Computed values

m-ZrO$_2$, Ga–Hf defect pair (Ga$_{Zr}$–Hf$_{Zr}$), charge 0, spin 1/2, about C1 symmetry, nucleus: O with 1 Ga at 1.91 Å and 2 Zr at 2.03 to 2.15 Å, 2.74 Å from the atom with the most spin by HSE06 (remark: a lower, rearranged state exists) -> Fermi contact hyperfine coupling a$_{iso}$ of ¹⁷O -3.39 MHz, electron–nuclear dipolar coupling constant T for ¹⁷O (A∥ = A$_{iso}$ + 2T) -3.47 MHz, eQV_zz/h at the ¹⁷O nucleus -2.35 MHz, asymmetry parameter η 0.22, ∫(ρ↑ − ρ↓) dV over the atom's Voronoi cell 0.017 electrons, net s-electron spin within the atom's projector augmented-wave sphere 0.001 electrons
Nb$_2$O$_5$ glass, reaction Nb-O + CH3OH → Nb-OCH3 + H-O of one molecule with one Nb-O bond, a single typical 1.83 Å bond between the attacked Nb (bound to 5 O) and the leaving O (bound to 2 Nb, bond angle 136°) by r²SCAN on r²SCAN+rVV10 geometries (remark: not checked against measurements; a learned potential made the glass; other bonds change too; the search is unsure in glasses with a metal; includes a lasting rearrangement of the glass) -> relative energy ΔE of the reactant complex (free gas + empty glass = 0) 0.10 eV
wurtzite AlN, Ge–vacancy defect pair (Ge$_{Al}$–V$_{Al}$), spin-1/2 center with charge -1, near-Cs symmetry by DD-PBE0 on HSE06 geometries -> total spin population on the Al atoms 0.00 electrons, total spin population on the Ge atoms 0.00 electrons, total spin population on the N atoms 1.00 electrons
SiH$_3$N(CH$_3$)$_2$* → SiH$_2$N(CH$_3$)$_2$* + H* step on Si-terminated Mo$_3$Si(110) at a PF$_3$ precoverage of 3.7 nm⁻², surface cell area 1.35 nm² by r²SCAN+rVV10//rev-vdW-DF2 (remark: the same calculation in rev-vdW-DF2 missed its lab check on clean surfaces' barriers; the layer rearranges into a higher form than its reference, and a lower one may exist) -> transition-state energy relative to the adsorbed reactant 0.15 eV, apparent activation energy relative to the gas-phase reactant -1.49 eV, change in apparent activation energy relative to the clean surface, both measured from the gas phase 0.81 eV
Sr/Ge co-substituted wurtzite AlN with cation-site fractions of 8.33% Sr and 8.33% Ge, zero stress, single Al$_{40}$Sr$_4$Ge$_4$N$_{48}$ SQS, homogeneous polarization switching via the nonpolar h-BN-like phase by r²SCAN+rVV10 -> volume per cation site at the transition state 21.14 Å³, c/a ratio at the saddle point 1.272, calculated VBM–CBM gap (at the transition state) 2.4 eV
hydroxylated α-Al$_2$O$_3$(0001) surface with 15.3 bridging OH groups per nm², C atom (in a molecule with no bond to the surface; bonded to H, C and N; one of 2 alike) of intact adsorbed 1,3-dimethylimidazol-2-ylidene, θ = 0.73 nm⁻² by r²SCAN ΔSCF on r²SCAN+rVV10 geometries (remark: not checked against measurements) -> core-level C 1s binding-energy shift (relative to C bonded to H, C and N in gaseous IMe) -0.24 eV, initial-state part of the C 1s shift (relative to C bonded to H, C and N in gaseous IMe) 0.47 eV, final-state (screening) part of the C 1s shift (relative to C bonded to H, C and N in gaseous IMe) -0.71 eV
a-SiO$_2$ (4.1 OH/nm²), C atom (in C3H9OSi; bonded to 2 H, O and C) of the adsorbed product of the step O-H* + SiHMe(OEt)2 → O-SiHMe(OEt)* + EtOH, θ = 0.69 nm⁻² by r²SCAN ΔSCF on r²SCAN+rVV10 geometries (remark: not checked against measurements; one small patch, and a learned potential made the glass; the surface is metastable, as it has a lower form; the product may have lower forms) -> core-level C 1s binding-energy shift (relative to C bonded to 2 H, O and C in gaseous SiHMe(OEt)2) -0.03 eV, initial-state part of the C 1s shift (relative to C bonded to 2 H, O and C in gaseous SiHMe(OEt)2) 0.68 eV, final-state (screening) part of the C 1s shift (relative to C bonded to 2 H, O and C in gaseous SiHMe(OEt)2) -0.71 eV
tetragonal Mo$_2$N [I4$_1$/amd], suspended 0.48 nm diameter [110]-oriented nanowire, 9-atom Mo$_6$N$_3$ repeat unit by RPBE on rescaled r²SCAN geometries (remark: partly reconstructed from the ideal cut; functionals differ widely on its moments) -> maximum atomic magnetic moment 0.05 μ_B, lowest signed atom-resolved magnetic moment (positive along the largest moment) -0.05 μ_B, sum of local magnetic moments per 9-atom cell 0.04 μ_B
WCl$_5$ on a Ge(100)-(2×1) slab whose dimers each hold one OH and one H, with all OH on the same side of the row, undissociated, 0.78 molecules/nm² by r²SCAN+rVV10 (remark: a bond of the surface opens) -> deformation energy of the surface 2.69 eV, energy cost of distorting the adsorbate from its free geometry to its adsorbed geometry 1.59 eV, ΔE$_{int}$ of the deformed adsorbate and slab -6.51 eV, non-local dispersion part of the adsorption energy -0.56 eV, change in zero-point vibrational energy on adsorption 0.02 eV, top harmonic vibrational wavenumber of the adsorbate 386 cm-1
cubic Y$_2$O$_3$ [Ia-3], N replacing O (N$_{O}$), net magnetization 1 μB (q = +4), 2 μB (q = +3), metastable geometry for q = +3 by r²SCAN (remark: it has rearranged away from the named sites; one charge is never the lowest (negative U); a lower electronic state was found; such energies were too low in their lab check) -> vertical emission energy for radiative capture of an electron by the defect in charge state +4 1.57 eV, vertical electron photoionization energy of the defect in charge state +3 3.58 eV
h-BN [P63/mmc], Al on B's site next to B on N's site, at the measured lattice, charge -1, spin 1/2, about Cs symmetry, nucleus: B with 3 N at 1.53 to 1.59 Å and 1 B at 1.82 Å, 1.82 Å from the atom with the most spin by DD-PBE0 on HSE06 geometries -> isotropic ¹¹B hyperfine coupling constant -12.9 MHz, axial part b of the boron-11 hyperfine tensor (where A∥ = a + 2b) 2.16 MHz, e²qQ/h for ¹¹B 0.69 MHz, ∫(ρ↑ − ρ↓) dV over the atom's Voronoi cell 0.005 electrons
fluorite CaF$_2$, Na–H defect pair (Na$_{Ca}$–H$_{i}$), charge 0, atom: Ca with 8 F at 2.24 to 2.48 Å and 1 H at 2.31 Å, 2.3 Å from the defect by PBEsol ΔSCF on r²SCAN geometries (remark: such values missed their lab check, which had only other elements) -> binding-energy shift of the Ca 2p photoemission peak from its position in the defect-free material 0.20 eV
GeH(GeH$_3$)$_2$-GeH$_3$/H2O etch reaction (germanium cluster model, Ge-Ge bond breaking, NH$_3$-assisted, aqueous), 3 more waters included explicitly, 1 mol dm⁻³ etchant, proceeds directly with no adduct by r²SCAN-D4/SMD//B3LYP-D4 (remark: this method missed its lab check; the change with temperature is unreliable; ωB97M-V's barriers for Ge and SiGe are far above those from measured etch rates) -> log₁₀(k$_{TST}$/s⁻¹) per bond (80 °C, [etchant] = 1 M) -7.5
amorphous In2O3, O atom (bonded to 4 In; 3.89 Å from the defect) at interstitial H (charge +1; as a hydroxyl; nearest metals In at 2.6 Å, In at 2.6 Å, In at 2.6 Å, In at 2.7 Å and In at 2.8 Å) by r²SCAN (remark: not checked against measurements; a learned potential made the glass; without the cell's charged background, about 0.2 eV higher per unit of positive charge; with the core hole its sign may differ) -> initial-state ΔBE(O 1s) vs. the O mean in the defect-free film -0.09 eV, initial-state oxygen 1s core-electron binding energy minus that of the same atom without the defect 0.08 eV
clean RuAl(110), ordered monolayer of the carboxylic acid C7HF5O2 (R-COOH → RCOO* + ½ H2, R = pentafluorophenyl), molecular coverage 3.99 nm⁻², 2 per periodic cell by optB88-vdW on rev-vdW-DF2 geometries (remark: this kind of calculation missed its lab check; r2SCAN+rVV10's magnetism here may be an artefact; such changes were mostly too negative; noisy by about 0.05 eV) -> work function difference (coated minus uncoated) 0.22 eV
zircon (ZrSiO$_4$), La–H defect pair (La$_{Zr}$–H$_{i}$), charge +2, spin 1, about C1 symmetry, nucleus: O with 1 Si at 1.66 Å and 2 Zr at 2.23 to 2.31 Å, 7.93 Å from the atom with the most spin by HSE06 (remark: the defect's images may have set the spin's place) -> Fermi contact hyperfine coupling a$_{iso}$ of ¹⁷O -29.9 MHz, electron–nuclear dipolar coupling constant T for ¹⁷O (A∥ = A$_{iso}$ + 2T) -33.3 MHz, eQV_zz/h at the ¹⁷O nucleus -5.05 MHz, asymmetry parameter η 0.89, ∫(ρ↑ − ρ↓) dV over the atom's Voronoi cell 0.402 electrons, net s-electron spin within the atom's projector augmented-wave sphere 0.010 electrons
amorphous indium gallium zinc oxide with an atomic ratio of In:Ga:Zn = 2:3:1, O atom (bonded to 2 In and 1 Ga; 2.74 Å from the defect) at an O vacancy (charge +2; the missing O was bonded to 2 In and 2 Ga; nearest metals Ga at 2.2 Å, In at 2.4 Å, In at 2.5 Å, Ga at 3.0 Å and Ga at 3.3 Å) by HSE06 on r²SCAN geometries (remark: such values missed their lab check; a learned potential made the glass) -> oxygen-17 quadrupolar coupling C_Q 5.05 MHz
beta-Si$_3$N$_4$ (0001) (clean surface), C atom (in C6H17N2Si; bonded to 2 H and Si, and to Si of the surface) of reacted SiMe2(NMe2)2 (split into C6H17N2Si (on N and Si) and H (on N)), θ = 0.67 nm⁻² by r²SCAN ΔSCF on r²SCAN+rVV10 geometries (remark: its lab check passed, but had no case like this; the surface is metastable, as it has a lower form; other products may be lower) -> C 1s binding energy (referenced to the vacuum level of the adsorbate-free surface, calibrated to one measured line) 289.27 eV
protolytic elimination of HBr from WBr3Cl2 + HCl to form WBr2Cl3 in the gas phase by transition-state theory with Eckart tunneling on r²SCAN-D4//ωB97X-D3(BJ) (remark: the same calculation in ωB97M-V missed its lab check on rates; strong spin-orbit coupling is left out) -> log₁₀[k$_∞$(100 °C)/(cm³ molec⁻¹ s⁻¹)] -14.0, log₁₀[k$_∞$(200 °C)/(cm³ molec⁻¹ s⁻¹)] -14.0, log₁₀[k$_∞$(300 °C)/(cm³ molec⁻¹ s⁻¹)] -13.9, log₁₀[k$_∞$(400 °C)/(cm³ molec⁻¹ s⁻¹)] -13.8
gaseous ZrH2, name: zirconium dihydride by r²SCAN-D4//ωB97X-D3(BJ) -> adiabatic electron affinity (EA_a) 0.63 eV
HfZrO4 [Pc], Rh on Hf's site, polar orthorhombic phase, Hf and Zr in alternate (001) planes, charge 0, spin 1/2, about C1 symmetry, nucleus: O with 1 Hf at 2.02 Å and 2 Zr at 2.02 to 2.13 Å, 2.81 Å from the atom with the most spin by HSE06 -> Fermi contact hyperfine coupling a$_{iso}$ of ¹⁷O -6.91 MHz, electron–nuclear dipolar coupling constant T for ¹⁷O (A∥ = A$_{iso}$ + 2T) -2.61 MHz, ∫(ρ↑ − ρ↓) dV over the atom's Voronoi cell 0.016 electrons, net s-electron spin within the atom's projector augmented-wave sphere 0.001 electrons, PAW-sphere p spin population of the atom 0.012 electrons
hexagonal Pd$_2$Si [P-62m], Ru replacing Pd (Ru$_{Pd}$), lowest-energy inequivalent site by r²SCAN (remark: not checked against measurements) -> dissolution energy of Ru with elemental bulk Ru and Pd as reference states 0.78 eV
Mg3CdTe4 [P-43m], interstitial As, an ordered alloy by r²SCAN+rVV10 -> As–Cd nearest-neighbour bond length for charge +1 2.56 angstrom, As–Te nearest-neighbour bond length for charge 0 2.54 angstrom, As–Cd nearest-neighbour bond length for charge -1 2.55 angstrom
indium gallium oxide (amorphous, 3 In per 1 Ga), O atom (bonded to 4 In at 2.10 to 2.21 Å), no defects, quench #8 by r²SCAN (remark: such values missed their lab check; a learned potential made the glass) -> oxygen-17 quadrupolar coupling C_Q 2.67 MHz, electric field gradient asymmetry parameter 0.81